DFT-r2SCAN predicts that the indium silicide InSi2 [R-3m] (on the lattice of InGa2) has a bulk resistivity × MFP, basal plane of 12.61 10⁻¹⁶ Ω m² and a (ρλ)_c of 10.47 10⁻¹⁶ Ω m².
DFT-PBEsol predicts that CaMgZn [I4mm] (on the lattice of CaMgCu) has a bulk resistivity × MFP, basal plane of 12.55 10⁻¹⁶ Ω m² and a (ρλ)_c of 10.99 10⁻¹⁶ Ω m².
DFT-PBEsol gives ScTaC2 [R-3m] a bulk resistivity × MFP, basal plane of 23.79 10⁻¹⁶ Ω m², a (ρλ)_c of 25.39 10⁻¹⁶ Ω m², a ν_VRH of 0.203, a longitudinal wave speed c_L in a polycrystal of 7.361 km s⁻¹, a transverse wave speed c_T in a polycrystalline solid of 4.492 km s⁻¹ and a Θ_D (elastic) of 655.6 K.
DFT-PBEsol predicts that intermetallic TaNbCuNi [P4mm] has a bulk resistivity × MFP, basal plane of 12.10 10⁻¹⁶ Ω m² and a (ρλ)_c of 21.34 10⁻¹⁶ Ω m².
DFT-r2SCAN gives intermetallic MgPt2In [P4/mmm] (on the lattice of MgNi2In) a bulk resistivity × MFP, basal plane of 8.155 10⁻¹⁶ Ω m² and a (ρλ)_c of 8.500 10⁻¹⁶ Ω m².
DFT-PBEsol predicts that BaPd2P2 [I4/mmm] has a bulk resistivity × MFP, basal plane of 9.464 10⁻¹⁶ Ω m², a (ρλ)_c of 25.85 10⁻¹⁶ Ω m², a ν_VRH of 0.311, a longitudinal wave speed c_L in a polycrystal of 4.011 km s⁻¹, a transverse wave speed c_T in a polycrystalline solid of 2.101 km s⁻¹ and a Θ_D (elastic) of 257.2 K.
DFT-r2SCAN predicts that RuPt2Li [P4/mmm] (on the lattice of RuPt2Au) has a bulk resistivity × MFP, basal plane of 5.454 10⁻¹⁶ Ω m² and a (ρλ)_c of 24.41 10⁻¹⁶ Ω m².
DFT-r2SCAN gives Pt [Fm-3m] (+2.25% biaxial strain in the (111) plane) a bulk resistivity × MFP, basal plane of 4.173 10⁻¹⁶ Ω m², a (ρλ)_c of 3.096 10⁻¹⁶ Ω m², an E(ε) − E(0) of 11.73 meV per atom and an average in-plane stress (tensile positive) of 5.670 GPa.